| Formula | Symmetry | Case | Functional | Remark | Result | lab value |
|---|---|---|---|---|---|---|
| Sc3BiSbTe | C2 | - | r2SCAN | - | mean atomic volume 26 Å3/atom | - |
| RhCo4Ga5 | P4/mmm | (110) surface, 6.1 Å film | HISS | doubtful | net magnetic moment μ 0.7 Bohr magnetons per atom | - |
| Zr4Ag4Si5Ge3 | I-42m | - | PET-OMAD-S (machine-learned potential) | - | E_f -0.5 eV per atom | - |
| monoclinic CaGe2O5 | - | silicon substitutional on germanium (6-fold site), 1 out of 8 | r2SCAN | - | ΔE_sub -2.9 eV | - |
| Rh2Ga2Ge | P-3m1 | (10-10) slab, 10.7 Å thick | MACE-MPA-0 (machine-learned potential) | - | surface energy 1.3 J/m2 | - |
| Ba3As | R-3m | (11-20) slab, 6.9 Å thick | HSE12s | - | DOS within ~0.2 eV of E_F 0.698 states/eV per atom | - |
| HfB2 | P-3m1 | gallium substitutional on hafnium, 1 out of 18 | r2SCAN | doubtful: the k-mesh, or the interpolation on it, may be too coarse | DOS within ~0.4 eV of E_F 0.080 states/eV per atom | - |
| CdCl2-type MgCl2 | - | freestanding sheet, 4-layer-thick film | r2SCAN+D3(BJ) | - | energy of cleavage 0.2 J/m2 | - |
| TiO2-II | Pbcn | (110) surface, 7.0 Å film | HSE06 | - | surface energy 0.9 J/m2 | TiO2 (rutile, P42/mnm): mean surface energy 2.2 J/m² (anhydrous surface) |
| Ba2P7Br | P2_1/m | neutral phosphorus vacancy (site 5 of 5), supercell size: 40 atoms | v2-sregTM | - | M_tot per cell 1.04 Bohr magnetons; maximum spin magnetic moment on a single atom 0.152 Bohr magnetons | - |
| HfIr8 | I4/mmm | (100) slab, 8.2 Å thick | r2SCAN+SOC | - | work function φ 4.8 eV | - |
| TaIrGe | P-43m | - | MACE-MPA-0 (machine-learned potential) | - | VRH Poisson's ratio 0.360; aggregate compressional wave velocity V_P 4.268 km s⁻¹; transverse elastic wave velocity in the polycrystal 1.997 km s⁻¹; θ_D from elastic constants 251.0 K | - |
| HfVO4 | C2/m | (100) slab, 18.1 Å thick | r2SCAN | - | net magnetic moment μ 0.2 Bohr magnetons per atom | - |
| In5Al2PAs6 | Imm2 | neutral As vacancy (site 1 of 6), 28-atom cell, from the pure elements | PBEsol | - | defect formation enthalpy ΔH_f 3.4 eV | - |
| Co2NiPd2Pt5Cu6 | P1 | - | HSE06 | - | net magnetic moment μ 0.4 Bohr magnetons per atom | - |
| ordered Hf0.5Zr0.5Cr2 | F-43m | - | WC | - | DOS within ~0.4 eV of E_F 0.813 states/eV per atom | - |